Simulation summary

Mo2SnS6 in P-3m1; rVV10; bulk modulus: 47 GPa
BaCa2Sr3F6 in C2/m; DFT-PBEsol; bulk modulus: 41 GPa